Simulation summary

Calculations on p-type conduction in Sn2GeF8 (#12) with HSE06 + SOC yield a thermopower at room temperature for a doping level of 1e+18 cm⁻³ of 734 uV/K, a thermopower at room temperature for a doping level of 1e+19 cm⁻³ of 535 uV/K, a thermopower at room temperature for a doping level of 1e+20 cm⁻³ of 338 uV/K and a thermopower at room temperature for a doping level of 1e+21 cm⁻³ of 149 uV/K.
With HSE06 + SOC, we obtain for conduction electrons in BaWO4 (barium tungsten oxide) (#63) a thermopower at room temperature for a doping level of 1e+18 cm⁻³ of -454 uV/K, a thermopower at room temperature for a doping level of 1e+19 cm⁻³ of -261 uV/K, a thermopower at room temperature for a doping level of 1e+20 cm⁻³ of -104 uV/K and a thermopower at room temperature for a doping level of 1e+21 cm⁻³ of -62 uV/K.
Calculations on holes in Ag2SnTe3 (Cmc21) with r²SCAN + SOC (remark: The undoped crystal's own electrons and holes change the coefficient by 10 μV/K or more up to 10¹⁸ per cm³ at 300 K, up to 10¹⁹ at 600 K and up to 10²⁰ at 900 K, and the second set's often at heavier doping and lower temperature too. Those values, of which some even have their sign reversed, hang on the gap, and on giving electrons and holes the same relaxation time. r2SCAN usually makes a gap too narrow. HSE06 gives these bands a gap of 0.38 eV) yield a thermopower at room temperature for a doping level of 1e+18 cm⁻³ of 100 uV/K, a thermopower at room temperature for a doping level of 1e+19 cm⁻³ of 223 uV/K, a thermopower at room temperature for a doping level of 1e+20 cm⁻³ of 104 uV/K and a thermopower at room temperature for a doping level of 1e+21 cm⁻³ of 37 uV/K.
Calculations on conduction electrons in Sc3O3(PO4) (#160) with HSE06 + SOC yield a thermopower at room temperature for a doping level of 1e+18 cm⁻³ of -755 uV/K, a thermopower at room temperature for a doping level of 1e+19 cm⁻³ of -557 uV/K, a thermopower at room temperature for a doping level of 1e+20 cm⁻³ of -358 uV/K and a thermopower at room temperature for a doping level of 1e+21 cm⁻³ of -157 uV/K.
Calculations on conduction electrons in ordered Hg0.25Cd0.75S (#215) with r²SCAN + SOC yield a thermopower at room temperature for a doping level of 1e+18 cm⁻³ of -232 uV/K, a thermopower at room temperature for a doping level of 1e+19 cm⁻³ of -82 uV/K and a thermopower at room temperature for a doping level of 1e+20 cm⁻³ of -24 uV/K.
Calculations on holes in BiScV2O8 (P-3m1) with r²SCAN + SOC yield a thermopower at room temperature for a doping level of 1e+18 cm⁻³ of 660 uV/K, a thermopower at room temperature for a doping level of 1e+19 cm⁻³ of 462 uV/K, a thermopower at room temperature for a doping level of 1e+20 cm⁻³ of 269 uV/K and a thermopower at room temperature for a doping level of 1e+21 cm⁻³ of 102 uV/K.
With r²SCAN + SOC, we obtain for conduction electrons in ordered LiTa0.5Nb0.5O3 (#99) a thermopower at room temperature for a doping level of 1e+18 cm⁻³ of -544 uV/K, a thermopower at room temperature for a doping level of 1e+19 cm⁻³ of -347 uV/K, a thermopower at room temperature for a doping level of 1e+20 cm⁻³ of -160 uV/K and a thermopower at room temperature for a doping level of 1e+21 cm⁻³ of -27 uV/K.
With HSE06, we obtain for electrons in TmBi2O4I (P4/mmm) a thermopower at room temperature for a doping level of 1e+18 cm⁻³ of -315 uV/K, a thermopower at room temperature for a doping level of 1e+19 cm⁻³ of -136 uV/K and a thermopower at room temperature for a doping level of 1e+20 cm⁻³ of -36 uV/K.
With HSE06 + SOC, we obtain for p-type conduction in ZrSnO4 (#88) a thermopower at room temperature for a doping level of 1e+18 cm⁻³ of 701 uV/K, a thermopower at room temperature for a doping level of 1e+19 cm⁻³ of 504 uV/K, a thermopower at room temperature for a doping level of 1e+20 cm⁻³ of 313 uV/K and a thermopower at room temperature for a doping level of 1e+21 cm⁻³ of 160 uV/K.
Calculations on p-type conduction in Pb(OH)Cl (lead hydroxide chloride) (#12) with HSE06 + SOC yield a thermopower at room temperature for a doping level of 1e+18 cm⁻³ of 586 uV/K, a thermopower at room temperature for a doping level of 1e+19 cm⁻³ of 388 uV/K, a thermopower at room temperature for a doping level of 1e+20 cm⁻³ of 194 uV/K and a thermopower at room temperature for a doping level of 1e+21 cm⁻³ of 50 uV/K.
Calculations on electrons in CuCo4GaS8 (F-43m) with r²SCAN + SOC (remark: The undoped crystal's own electrons and holes change the coefficient by 10 μV/K or more up to 10¹⁸ per cm³ at 600 K and up to 10¹⁹ at 900 K, and the second set's often at heavier doping and lower temperature too. Those values hang on the gap, and on giving electrons and holes the same relaxation time. r2SCAN usually makes a gap too narrow. HSE06 gives these bands a gap of 1.56 eV) yield a thermopower at room temperature for a doping level of 1e+18 cm⁻³ of -673 uV/K, a thermopower at room temperature for a doping level of 1e+19 cm⁻³ of -476 uV/K, a thermopower at room temperature for a doping level of 1e+20 cm⁻³ of -281 uV/K and a thermopower at room temperature for a doping level of 1e+21 cm⁻³ of -109 uV/K.
With r²SCAN + SOC, we obtain for conduction electrons in MgPtO3 (#161) (remark: The undoped crystal's own electrons and holes change the coefficient by 10 μV/K or more up to 10¹⁸ per cm³ at 900 K, and the second set's often at heavier doping and lower temperature too. Those values hang on the gap, and on giving electrons and holes the same relaxation time. r2SCAN usually makes a gap too narrow. HSE06 gives these bands a gap of 2.71 eV) a thermopower at room temperature for a doping level of 1e+18 cm⁻³ of -717 uV/K, a thermopower at room temperature for a doping level of 1e+19 cm⁻³ of -519 uV/K, a thermopower at room temperature for a doping level of 1e+20 cm⁻³ of -323 uV/K and a thermopower at room temperature for a doping level of 1e+21 cm⁻³ of -142 uV/K.
With HSE06 + SOC, we obtain for conduction electrons in Sr2OTe (#129) a thermopower at room temperature for a doping level of 1e+18 cm⁻³ of -382 uV/K, a thermopower at room temperature for a doping level of 1e+19 cm⁻³ of -193 uV/K and a thermopower at room temperature for a doping level of 1e+20 cm⁻³ of -59 uV/K.
With r²SCAN + SOC, we obtain for conduction electrons in AgVOF4 (#14) (remark: The undoped crystal's own electrons and holes change the coefficient by 10 μV/K or more up to 10¹⁸ per cm³ at 900 K, and the second set's often at heavier doping and lower temperature too. Those values hang on the gap, and on giving electrons and holes the same relaxation time. r2SCAN usually makes a gap too narrow. HSE06 gives these bands a gap of 3.22 eV; The electrons are so heavy that they may hop rather than move in bands, which the calculation assumes) a thermopower at room temperature for a doping level of 1e+18 cm⁻³ of -851 uV/K, a thermopower at room temperature for a doping level of 1e+19 cm⁻³ of -652 uV/K, a thermopower at room temperature for a doping level of 1e+20 cm⁻³ of -454 uV/K and a thermopower at room temperature for a doping level of 1e+21 cm⁻³ of -253 uV/K.
Calculations on conduction electrons in orthorhombic sulfate of potash with HSE06 + SOC yield a thermopower at room temperature for a doping level of 1e+18 cm⁻³ of -407 uV/K, a thermopower at room temperature for a doping level of 1e+19 cm⁻³ of -216 uV/K and a thermopower at room temperature for a doping level of 1e+20 cm⁻³ of -69 uV/K.
Calculations on holes in Ba3SnO5 (I4/mcm) with r²SCAN + SOC yield a thermopower at room temperature for a doping level of 1e+18 cm⁻³ of 739 uV/K, a thermopower at room temperature for a doping level of 1e+19 cm⁻³ of 541 uV/K, a thermopower at room temperature for a doping level of 1e+20 cm⁻³ of 345 uV/K and a thermopower at room temperature for a doping level of 1e+21 cm⁻³ of 158 uV/K.
With HSE06 + SOC, we obtain for p-type conduction in TiGeO3 (#87) a thermopower at room temperature for a doping level of 1e+18 cm⁻³ of 513 uV/K, a thermopower at room temperature for a doping level of 1e+19 cm⁻³ of 317 uV/K, a thermopower at room temperature for a doping level of 1e+20 cm⁻³ of 144 uV/K and a thermopower at room temperature for a doping level of 1e+21 cm⁻³ of 70 uV/K.
Calculations on conduction electrons in CF-type calcium monoaluminate with r²SCAN + SOC yield a thermopower at room temperature for a doping level of 1e+18 cm⁻³ of -507 uV/K, a thermopower at room temperature for a doping level of 1e+19 cm⁻³ of -311 uV/K, a thermopower at room temperature for a doping level of 1e+20 cm⁻³ of -135 uV/K and a thermopower at room temperature for a doping level of 1e+21 cm⁻³ of -36 uV/K.
With HSE06 + SOC, we obtain for conduction electrons in Ag3TiF7 (#160) a thermopower at room temperature for a doping level of 1e+18 cm⁻³ of -446 uV/K, a thermopower at room temperature for a doping level of 1e+19 cm⁻³ of -253 uV/K, a thermopower at room temperature for a doping level of 1e+20 cm⁻³ of -92 uV/K and a thermopower at room temperature for a doping level of 1e+21 cm⁻³ of -21 uV/K.
With r²SCAN + SOC, we obtain for conduction electrons in Ba3In2O5Se (#123) (remark: The undoped crystal's own electrons and holes change the coefficient by 10 μV/K or more up to 10¹⁸ per cm³ at 900 K, and the second set's often at heavier doping and lower temperature too. Those values hang on the gap, and on giving electrons and holes the same relaxation time. r2SCAN usually makes a gap too narrow. HSE06 gives these bands a gap of 1.31 eV) a thermopower at room temperature for a doping level of 1e+18 cm⁻³ of -302 uV/K, a thermopower at room temperature for a doping level of 1e+19 cm⁻³ of -128 uV/K and a thermopower at room temperature for a doping level of 1e+20 cm⁻³ of -34 uV/K.
Calculations on p-type conduction in Rb2Li14Pb3O14 (#71) with r²SCAN + SOC yield a thermopower at room temperature for a doping level of 1e+18 cm⁻³ of 708 uV/K, a thermopower at room temperature for a doping level of 1e+19 cm⁻³ of 510 uV/K, a thermopower at room temperature for a doping level of 1e+20 cm⁻³ of 314 uV/K and a thermopower at room temperature for a doping level of 1e+21 cm⁻³ of 138 uV/K.
Calculations on electrons in half-Heusler ZrNiSn (F-43m) with r²SCAN + SOC (remark: The undoped crystal's own electrons and holes change the coefficient by 10 μV/K or more up to 10¹⁸ per cm³ at 600 K and up to 10¹⁹ at 900 K, and the second set's often at heavier doping and lower temperature too. Those values hang on the gap, and on giving electrons and holes the same relaxation time. HSE06 gives these bands a gap of 0.58 eV) yield a thermopower at room temperature for a doping level of 1e+18 cm⁻³ of -563 uV/K, a thermopower at room temperature for a doping level of 1e+19 cm⁻³ of -366 uV/K, a thermopower at room temperature for a doping level of 1e+20 cm⁻³ of -178 uV/K and a thermopower at room temperature for a doping level of 1e+21 cm⁻³ of -50 uV/K.
Calculations on conduction electrons in SrLuCuS3 (#63) with r²SCAN + SOC yield a thermopower at room temperature for a doping level of 1e+18 cm⁻³ of -437 uV/K, a thermopower at room temperature for a doping level of 1e+19 cm⁻³ of -244 uV/K and a thermopower at room temperature for a doping level of 1e+20 cm⁻³ of -87 uV/K.
With HSE06 + SOC, we obtain for p-type conduction in Bi3ScO6 (#148) a thermopower at room temperature for a doping level of 1e+18 cm⁻³ of 654 uV/K, a thermopower at room temperature for a doping level of 1e+19 cm⁻³ of 456 uV/K, a thermopower at room temperature for a doping level of 1e+20 cm⁻³ of 262 uV/K and a thermopower at room temperature for a doping level of 1e+21 cm⁻³ of 90 uV/K.
Calculations on p-type conduction in AgAlTeS (#24) with r²SCAN + SOC yield a thermopower at room temperature for a doping level of 1e+18 cm⁻³ of 455 uV/K, a thermopower at room temperature for a doping level of 1e+19 cm⁻³ of 265 uV/K, a thermopower at room temperature for a doping level of 1e+20 cm⁻³ of 132 uV/K and a thermopower at room temperature for a doping level of 1e+21 cm⁻³ of 90 uV/K.
Calculations on holes in Rb2Be2Si2O7 (Pnn2) with HSE06 + SOC yield a thermopower at room temperature for a doping level of 1e+18 cm⁻³ of 665 uV/K, a thermopower at room temperature for a doping level of 1e+19 cm⁻³ of 468 uV/K, a thermopower at room temperature for a doping level of 1e+20 cm⁻³ of 274 uV/K and a thermopower at room temperature for a doping level of 1e+21 cm⁻³ of 115 uV/K.
Calculations on p-type conduction in Sr3Be2O5 (#14) with r²SCAN + SOC yield a thermopower at room temperature for a doping level of 1e+18 cm⁻³ of 671 uV/K, a thermopower at room temperature for a doping level of 1e+19 cm⁻³ of 473 uV/K, a thermopower at room temperature for a doping level of 1e+20 cm⁻³ of 281 uV/K and a thermopower at room temperature for a doping level of 1e+21 cm⁻³ of 116 uV/K.
With r²SCAN + SOC, we obtain for conduction electrons in HgS (mercuric sulfide) (#176) (remark: The undoped crystal's own electrons and holes change the coefficient by 10 μV/K or more up to 10¹⁸ per cm³ at 300 K, up to 10¹⁹ at 600 K and up to 10¹⁹ at 900 K, and the second set's often at heavier doping and lower temperature too. Those values hang on the gap, and on giving electrons and holes the same relaxation time. r2SCAN usually makes a gap too narrow. HSE06 gives these bands a gap of 0.67 eV) a thermopower at room temperature for a doping level of 1e+18 cm⁻³ of -143 uV/K and a thermopower at room temperature for a doping level of 1e+19 cm⁻³ of -58 uV/K.
Calculations on conduction electrons in sphalerite-type cadmium(II) selenide with HSE06 + SOC yield a thermopower at room temperature for a doping level of 1e+18 cm⁻³ of -218 uV/K and a thermopower at room temperature for a doping level of 1e+19 cm⁻³ of -73 uV/K.
Calculations on p-type conduction in beta-gallium oxide hydroxide with HSE06 + SOC yield a thermopower at room temperature for a doping level of 1e+18 cm⁻³ of 712 uV/K, a thermopower at room temperature for a doping level of 1e+19 cm⁻³ of 513 uV/K, a thermopower at room temperature for a doping level of 1e+20 cm⁻³ of 317 uV/K and a thermopower at room temperature for a doping level of 1e+21 cm⁻³ of 133 uV/K.
Calculations on p-type conduction in Cs2TiCl6 (cesium titanium(IV) chloride) (#225) with HSE06 + SOC yield a thermopower at room temperature for a doping level of 1e+18 cm⁻³ of 739 uV/K, a thermopower at room temperature for a doping level of 1e+19 cm⁻³ of 540 uV/K, a thermopower at room temperature for a doping level of 1e+20 cm⁻³ of 344 uV/K and a thermopower at room temperature for a doping level of 1e+21 cm⁻³ of 157 uV/K.
With r²SCAN + SOC, we obtain for conduction electrons in NH4Ga(NH3)F4 (#12) a thermopower at room temperature for a doping level of 1e+18 cm⁻³ of -407 uV/K, a thermopower at room temperature for a doping level of 1e+19 cm⁻³ of -216 uV/K and a thermopower at room temperature for a doping level of 1e+20 cm⁻³ of -70 uV/K.